Calculated properties

r2SCAN-D4/SMD//B3LYP-D4 with no outer waters and a literature proton hydration energy predicts that the aqueous equilibrium [Cu(SO4)(H2O)3]⁻ ⇌ [Cu(SO4)(OH)]²⁻ + 2 H2O + H⁺ (ligand, in any protonation state: sulfate) (remark: the same calculation in ωB97M-V/SMD missed its lab check; the method's mean absolute error on like measurements is 4.0 log units) has a pKa at 25 °C of 7.7.
DFT-HSE06 predicts that Ru_i in B-tantala (C2/c, #15) (remark: a lower state may be missing; less sure for a partly filled d or f shell; the host's gap is unsure; this method missed its lab check) has a transition level above valence band (+5/+4) of 1.41 eV, a transition level below conduction band (+5/+4) of 3.35 eV, a transition level above valence band (+4/+3) of 1.99 eV, a transition level below conduction band (+4/+3) of 2.77 eV, a transition level above valence band (+3/+2) of 2.27 eV and a transition level below conduction band (+3/+2) of 2.49 eV.
HSE06 on r2SCAN geometries predicts that an O atom (bonded to 2 Ga and 2 Zn; 3.93 Å from the defect) at an O vacancy (charge +2; the missing O was bonded to 2 In, 1 Ga and 1 Zn; nearest metals In at 2.3 Å, Zn at 2.5 Å, In at 3.0 Å, Ga at 3.3 Å and Ga at 3.4 Å) in a-InGaZnO4 (cooling rate 270 K/ps) (remark: such values missed their lab check; a learned potential made the glass; includes a lasting rearrangement of the glass) has a quadrupole coupling C_Q of ¹⁷O of 3.40 MHz.
HSE06 ΔSCF on r2SCAN+rVV10 geometries gives a C atom (bonded to 2 H, C and Al, and to Hf of the surface) of intact adsorbed AlEt3 on clean (-111) face of HfO2 in the monoclinic phase (coverage 0.76 per nm²) (remark: its lab check passed, but had no case like this) a core-level C 1s binding energy (from the vacuum level of the adsorbate-free surface, calibrated to one measured line) of 288.79 eV.
PBE0-D3(BJ) on r2SCAN+rVV10 geometries gives one H2O molecule in hydrogenated amorphous silicon carbonitride (a-SiCN:H, 39 at.% H, Si36N22C28H54 cell) (at one cell's lowest site, centred 2.17 Å from the nearest atom of the undisturbed glass, closest contact H to N 1.88 Å) (remark: not checked against measurements; the glass is a bond-switching model; for the intact gas, which may also react with the glass) a solution energy (from the free gas, negative if bound) of -0.68 eV.
r2SCAN+rVV10 predicts that a free-standing brookite TiO2 nanosheet with (010) faces and 2 cation layers (indexed on a 9.2 × 5.4 × 5.1 Å cell, bare) (remark: not checked against measurements; the film left that phase as it relaxed, and what it became depends on the search) has a spacing between cation layers 1 and 2 (counted from the surface, mean of both faces) of 2.368 Å.
PBEsol on HSE06 geometries gives a vacancy of Y in cubic Y2O3 (Ia-3) (charge 0, spin 1/2, on the Y site with 6 O at a mean 2.28 Å, about C2 symmetry, nucleus: Y with 6 O at 2.19 to 2.61 Å, 2.61 Å from the atom with the most spin, mean of 2 alike) (remark: the isotropic part lacks core polarization) an isotropic ⁸⁹Y hyperfine coupling a of 1.59 MHz and an axial ⁸⁹Y hyperfine coupling b (A∥ = a + 2b) of -0.21 MHz.
r2SCAN+rVV10//PBE0-D3(BJ) gives the gas-phase reaction BH3 → BH2 + H (remark: not checked against measurements) a reaction enthalpy at 298 K of 420.8 kJ/mol.
scalar-relativistic r2SCAN predicts that the He–Pd pair (neutral atoms, isolated) (lowest electronic state found) has a highest occupied orbital energy (0.3 Å apart) of -5.62 eV, a highest occupied orbital energy (0.35 Å apart) of -5.65 eV, a highest occupied orbital energy (0.4 Å apart) of -5.69 eV, a highest occupied orbital energy (0.45 Å apart) of -5.75 eV, a highest occupied orbital energy (0.5 Å apart) of -5.80 eV and a highest occupied orbital energy (0.6 Å apart) of -5.87 eV.
PBEsol ΔSCF on r2SCAN+rVV10 geometries predicts that an O atom (bonded to O, and to 2 Ru of the surface) of intact adsorbed O2 on Ru(0001), with a quarter layer of O in hcp hollows (2×2) (coverage 0.99 per nm²) (remark: at best metastable, as a reacted form is lower) has a core-level O 1s binding energy (from the Fermi level, calibrated to one measured line) of 531.45 eV.
r2SCAN ΔSCF on r2SCAN+rVV10 geometries gives an O atom (bonded to Mo) of intact adsorbed MoOCl4 on a-Al2O3 (7.2 OH/nm²) (coverage 0.90 per nm²) (remark: not checked against measurements; one small patch, and a learned potential made the glass; the surface is metastable, as it has a lower form; less sure, as electrons probably drifted into a level that the hole pulls down) a core-level O 1s binding-energy shift (relative to O bonded to Mo in gaseous MoOCl4) of -2.11 eV and a final-state (screening) part of the O 1s shift (relative to O bonded to Mo in gaseous MoOCl4) of -1.12 eV.
r2SCAN+rVV10 gives the reaction Ba* + 2 F* + Hacac(g) → Ba vacancy + BaF(acac)(g) + HF(g) at a top Ba atom (originally bonded to 7 F) on BaF2(111) (1.48 nm² cell) (remark: this method missed its lab check on which materials etch) an overall reaction energy per atom removed of 5.72 eV.
optB88-vdW//r2SCAN+rVV10 predicts that the reaction [CHO2]* + MoO2Cl2 → Cl* + [CHO2]MoO2Cl* at a full inhibitor layer of HCOOH (bound by HCOOH → CHO2* + ½ H2; 5.6 per nm²), less one molecule per cell, on bare TiN(100) slab (1.78 nm² cell) (remark: not checked against measurements) has a transition-state energy (relative to the separated reactants) of -0.96 eV, an activation barrier (from the adsorbed state) of 0.96 eV and a reaction energy (from the separated reactants to the adsorbed products) of -1.28 eV.
DFT-r2SCAN predicts that the Σ19 (116)[1-10] symmetric tilt grain boundary in fcc Cu (remark: this method missed its lab check; may include another fault beside the boundary; a lower structure may exist; may depend on the cell's size) has a grain boundary energy of 0.765 J/m² and an excess volume per area of 0.17 Å.
LC-ωPBE-D3(BJ)/SMD//B3LYP-D4 predicts that the aqueous cleavage of the Si-N bond of SiCl(OH)2-NHSiH3 (a cluster model of nitride with leftover Cl) by water (3 further explicit waters, in pure water, associative path) (remark: this method missed its lab check) has a Gibbs energy of the product complex relative to the separated reactants (25 °C) of -17.3 kJ/mol.
PBEsol at r2SCAN's lattice predicts that Mg on Si's site in diamond cubic Si (Fd-3m) (charge -1, C3v but nearly Td symmetry, atom: the defect's Mg, with 4 Si as neighbours) has a single-atom (Einstein) wavenumber (stiffest axis, with all other atoms held, 64-site cell, one k-point) of 293 cm-1.
optB88-vdW//PBE0-D3(BJ) gives the gas-phase reaction Al(CH3CH(CH2)CH3)2(acac) → AlH(CH3CH(CH2)CH3)(acac) + CH3C(CH2)CH3 (acac: acetylacetonate) (remark: the same calculation in ωB97M-V missed its lab check on main-group barriers) an activation enthalpy at 298 K (one step) of 178.2 kJ/mol.
r2SCAN+rVV10 gives a free-standing (110) slab of nonpolar orthorhombic (Pbcn) ZrO2 with 3 cation layers (indexed on a 5.0 × 5.6 × 5.2 Å cell, bare) (remark: not checked against measurements; the Pbcn crystal isn't quite a minimum; it may have no barrier to the lower form; only metastable) a mean cation Bader charge in cation layer 1 (counted from the surface, mean of both faces) of 2.63 e and a mean cation Bader charge in cation layer 2 (counted from the surface, mean of both faces) of 2.69 e.
rev-vdW-DF2 predicts that an adlayer of OH on Pt(111) (1.29 nm² cell) has a work function (17.1 per nm²) of 6.36 eV and a mean Bader charge per adsorbate (17.1 per nm²) of -0.31 e.
optB88-vdW//rev-vdW-DF2 predicts that SiH2Br2* → SiHBr2* + H* on Mo(321) (remark: the same calculation in rev-vdW-DF2 missed its lab check; the path may rise further; it probably has a faster way to split; only an estimate, as no saddle converged; a reactant or product has no intact minimum) has an activation barrier from the adsorbed reactant of 0.29 eV and an energy of the transition state relative to the gas-phase reactant of -0.77 eV.
RPBE on r2SCAN geometries gives vacancy-mediated Mn diffusion in TaSi2 (tantalum disilicide) (P6222, #180) (on Ta's site, paired with a vacancy of Ta) (remark: the same calculation in r2SCAN missed its lab check; an upper bound; a lower path may be missing) an activation energy of diffusion at a fixed vacancy concentration of 5.24 eV.
binary-encounter-Bethe (BEB) theory on Hartree-Fock orbitals with an ωB97M-V threshold predicts that gaseous SiHFCl (name: chlorofluorosilyl radical) (remark: not checked against measurements) has a total electron-impact ionization cross section at 10 eV of 0.0934 Å², a total electron-impact ionization cross section at 12 eV of 0.307 Å², a total electron-impact ionization cross section at 15 eV of 0.870 Å², a total electron-impact ionization cross section at 20 eV of 2.33 Å², a total electron-impact ionization cross section at 30 eV of 4.63 Å² and a total electron-impact ionization cross section at 50 eV of 6.55 Å².
transition-state theory on optB88-vdW//r2SCAN+rVV10 predicts that acetylacetone (enol) adsorbed on amorphous MoO3 with 4.1 OH per nm² (a model of molybdenum's native oxide) (1.46 nm² cell, gas at 10 Pa) (remark: not checked against measurements; a structure isn't fully relaxed; one patch of a glass that a learned potential made) has a log10 of the equilibrium fractional coverage by the intact molecule, ignoring reactions (250 °C) of -4.4.
rev-vdW-DF2 gives atomic P adsorbed on Si-terminated hexagonal MoSi2(10-11) a shortest bond from adsorbate P to surface Si of 2.32 Å and a shortest bond from adsorbate P to surface Mo of 2.72 Å.
ωB97X-D3(BJ) predicts that gaseous IrOBr4 (name: tetrabromooxoiridium) has a largest Br-Ir-O angle of 117 degrees.
CCSD(T)//PBE0-D3(BJ) predicts that the gas-phase reaction GeH3(iBu) → GeH2 + isobutane (remark: not checked against measurements) has a reaction enthalpy at 298 K of 132.4 kJ/mol.
LDA on r2SCAN+rVV10 geometries predicts that B-for-Al substitution at the (21-30) 180° domain wall of wurtzite-structure AlN (an IDB* with a kink every 2½ cells, whose step moves those kinks, at +4% biaxial strain across the polar axis, charge 0, one defect per 83 Å² of wall) (remark: not checked against measurements) has a barrier for the wall to step through the defect (easier direction) of 0.546 eV, a barrier for the wall to step through the defect (harder direction) of 0.570 eV, a highest overall climb for the wall to pass the defect (easier direction) of 0.681 eV, a highest overall climb for the wall to pass the defect (harder direction) of 0.690 eV and a barrier for the same area of wall without the defect of 0.598 eV.
PBEsol + Boltzmann transport gives YIr2Si2 (I4/mmm, #139) (remark: the same calculation in r2SCAN missed its lab check) a phonon-limited resistivity at 673 K (along a) of 53.4 μΩ cm, a phonon-limited resistivity at 673 K (along c) of 24.3 μΩ cm and a phonon-limited resistivity at 673 K (averaged over directions) of 38.2 μΩ cm.
r2SCAN+rVV10 predicts that a short-circuited Ir(001)/BaTiO3(001)/Ir(001) capacitor with a tetragonal P4mm film (17 cation planes thick, ending in BaO, fcc Ir strained to fit the film, abrupt single-domain model) (remark: not checked against measurements; carriers spilled into the film in r2SCAN+rVV10, so barriers and fields reflect a pinned band edge, not the interface) has an out-of-plane polarization in the film's middle as a share of the bulk's of 123 %.
ωB97X-D3(BJ) gives gaseous PCl2(SMe)⁻ (doublet, anion of: dichloro(methanethiolato)phosphine) a Hirshfeld spin population on the methanethiolato ligand of 0.17.
HSE06 on r2SCAN geometries predicts that a Ga atom (neighbours O at 1.84, 1.86 and 1.89 Å; H at 1.52 Å; nearest metal In at 3.05 Å; 1.52 Å from the defect) at an O vacancy holding one H (charge -1; as H on metal; the missing O was bonded to 2 In and 2 Ga; nearest metals In at 1.5 Å, Zn at 1.7 Å, In at 2.3 Å, Ga at 2.8 Å and Ga at 3.7 Å) in amorphous mixed oxide of indium, gallium and zinc in the atomic proportions 4:2:3 (remark: such values missed their lab check; a learned potential made the glass; metals trap two of the electrons, and in HSE06 such forms are almost never as stable as charge +1) has a quadrupole coupling C_Q of ⁷¹Ga of -26.3 MHz and a field-gradient asymmetry η of 0.38.
optB88-vdW//r2SCAN+rVV10 gives the reaction Mo(CO)6 → Mo(CO)5* + CO on H-terminated 4H-SiC(0001) (one H per surface Si atom) (0.98 nm² cell) (remark: r2SCAN+rVV10 missed its lab check on barriers; on the hexagonally stacked one of this polytype's two terraces; the saddle may be that of another motion) an activation barrier (from the adsorbed state) of 1.50 eV and a transition-state energy (relative to the separated reactants) of 1.10 eV.